1. LaPd2Au4 in I4/mmm, tetragonal: r2SCAN meta-GGA permittivity at 633 nm (ε1) -4.5, permittivity at 633 nm (ε2) 15
2. Sr2CuAu4Ga3 in P-4m2, tetragonal: r2SCAN meta-GGA mean Bader basin volume (Sr) 18.9 Å³, mean Bader basin volume (Cu) 15.8 Å³, mean Bader basin volume (Au) 26.8 Å³, mean Bader basin volume (Ga) 16.7 Å³
3. Cs4Al2S5 in P-1, triclinic: r2SCAN+rVV10 electrons per atom (filled shells, Cs 5p) 5.9, band centre from the valence band top (filled shells, Cs 5p) -7.87 eV, electrons per atom (filled shells, Al 3p) 1.7, electrons per atom (filled shells, S 3p) 5.0, band centre from the valence band top (filled shells, S 3p) -1.50 eV
4. C14H14CuN2O6 in P-1, triclinic: r2SCAN+rVV10 site moments (Cu) 0.67 μB
5. K2TiBr4F2 in C2/m: r2SCAN+rVV10 nearest neighbours (Ti–F) 1.84 Å, nearest neighbours (Ti–Br) 2.53 Å, nearest neighbours (K–F) 2.87 Å
6. Mg30MnVO32 in P4/mmm: r2SCAN+U elastic constant (C11) 311 GPa, elastic constant (C12) 95.2 GPa, elastic constant (C13) 95.3 GPa, elastic constant (C33) 311 GPa, elastic constant (C44) 149 GPa, elastic constant (C66) 149 GPa
7. MgPtCu4 in F-43m, cubic: r2SCAN meta-GGA states at the Fermi level per eV per atom of its element (Pt 5d) 0.32, states at the Fermi level per eV per atom of its element (Cu 3d) 0.13
8. MoNi6Zn in Pmm2, orthorhombic: r2SCAN meta-GGA permittivity at 633 nm (ε1) -10, permittivity at 633 nm (ε2) 37
9. KTbTeSe in R3m: HSE06 hybrid DFT (remark: 4f levels left out) computed least direct gap 2.95 eV, computed band gap with spin-orbit coupling 1.76 eV, computed least direct gap with spin-orbit coupling 2.83 eV
10. CaYGa in Cmcm, orthorhombic: r2SCAN meta-GGA interband ε2 (3 eV) 6.1, interband ε2 (5 eV) 5.6
11. YAg3Ga3 in P21/m, monoclinic: r2SCAN meta-GGA electrons per atom (filled shells, Y 4d) 2.2, band centre from the Fermi level (filled shells, Y 4d) -2.48 eV, electrons per atom (filled shells, Ag 4d) 9.8, band centre from the Fermi level (filled shells, Ag 4d) -5.28 eV, electrons per atom (filled shells, Ga 4s) 1.2, band centre from the Fermi level (filled shells, Ga 4s) -6.75 eV
12. In2HfF6 in C2/m: r2SCAN+rVV10 mean Bader charge (In) 0.93 e, mean Bader charge (Hf) 2.90 e, mean Bader charge (F) -0.79 e
13. MgPd2CuGa2 in P-3m1: r2SCAN meta-GGA quadrupole coupling size (Pd) 21.1 MHz, highest NQR line (Pd) 6.34 MHz, field gradient Vzz (Cu) 0.47 ×10²¹ V/m², field gradient's asymmetry (Cu) 0.00, quadrupole coupling size (Cu) 2.50 MHz, highest NQR line (Cu) 1.25 MHz
14. Sc8PTe4Se3 in R-3m: r2SCAN meta-GGA volume 22.6 Å³/atom
15. Ta2Nb6Mo in P-1, triclinic: r2SCAN meta-GGA unscreened plasma energy of free electrons 6.83 eV, least unscreened plasma energy over polarisations 6.66 eV, lowest plasmon 10.44 eV, plasmonic quality −ε1/ε2 at 633 nm 0.13, sunlight absorbed by an opaque piece 31 %, daylight through a 10 nm film 21 %
16. BaAg3In4 in P4/mmm, tetragonal: r2SCAN meta-GGA absorption of a small sphere in water (400 to 700 nm) 18 μm²/μm³, absorption of a small sphere in water (700 to 1350 nm) 3.1 μm²/μm³
17. Ba4Rh2Ag5 in P2/m, monoclinic: r2SCAN meta-GGA states at the Fermi level per eV per atom of its element (Ba 5d) 0.49, states at the Fermi level per eV per atom of its element (Rh 4d) 0.97, states at the Fermi level per eV per atom of its element (Ag 4d) 0.042
18. Hf7Bi in I4/mmm, tetragonal: r2SCAN meta-GGA colour CIELAB (L*) 76, colour CIELAB (a*) 0.00, colour CIELAB (b*) 1, colour CIELAB (C*) 1
19. TlAuCl2F2 in C2/c, monoclinic: r2SCAN+rVV10 field gradient Vzz (F) 22.5 ×10²¹ V/m², field gradient's asymmetry (F) 0.11
20. SrPd2Zn2 in I4/mmm, tetragonal: r2SCAN meta-GGA states at the Fermi level 0.33 per eV per atom
21. Y2Ag2NpS6 in C2/m, monoclinic: r2SCAN meta-GGA distance to the next valence band of its spin 0.01 eV
22. KYGeSe4 in P21, monoclinic: r2SCAN+rVV10 field gradient Vzz (Ge) -2.01 ×10²¹ V/m², field gradient's asymmetry (Ge) 0.96, quadrupole coupling size (Ge) 9.54 MHz, highest NQR line (Ge) 1.46 MHz
23. Sc2HfNiIr2Al3 in Amm2, orthorhombic: r2SCAN meta-GGA reflectance (450 nm) 56 %, reflectance (550 nm) 52 %, reflectance (633 nm) 51 %, reflectance (650 nm) 52 %
24. CeTe2S in Cmcm, orthorhombic: r2SCAN+rVV10 nearest neighbours (Ce–S) 2.82 Å, nearest neighbours (Te–Te) 3.00 Å
25. Pr3UO6Cl3 in P63/m, hexagonal: r2SCAN meta-GGA mean electron mass 6.00 m_e
26. Mg3ZnTe4 in P-43m, cubic: HSE06 hybrid DFT computed least direct gap 2.82 eV, computed band gap with spin-orbit coupling 2.53 eV, computed least direct gap with spin-orbit coupling 2.53 eV
27. MgGaTiO4 in P4122, tetragonal: r2SCAN meta-GGA Neel temperature 31 K, mean field temperature 178 K, Curie Weiss temperature -140 K, magnon bandwidth 126 meV, fastest magnon speed 35 km/s, slowest magnon speed 9.4 km/s
28. NbTcO4 in I41md, tetragonal: r2SCAN meta-GGA distance to the next valence band of its spin 0.37 eV
29. ThPo2I2 in C2/m, monoclinic: r2SCAN+rVV10 nearest neighbours (Po–Po) 2.92 Å, nearest neighbours (Th–I) 3.16 Å
30. BaGd2NiO5 in Immm, orthorhombic, 155Gd Mössbauer parameters: r2SCAN meta-GGA isomer shift against a source in SmPd3 (Gd) 0.51 mm/s, quadrupole coupling (Gd) -6.04 mm/s, field gradient Vzz (Gd) -13.7 ×10²¹ V/m², field gradient's asymmetry (Gd) 0.45
31. Rb2SrSn2S4 in C2/m, monoclinic: r2SCAN+rVV10 nearest neighbours (Sn–S) 2.50 Å, nearest neighbours (Sr–S) 2.94 Å, nearest neighbours (Rb–S) 3.27 Å
32. Cs4PbCl6 in R-3c, rhombohedral: r2SCAN shifted to the HSE06 gap + spin-orbit coupling refractive index at long wavelengths 1.73, electronic permittivity 2.99, refractive index at 589 nm 1.77, birefringence at long wavelengths 0.010, birefringence at 589 nm 0.011, Abbe number 26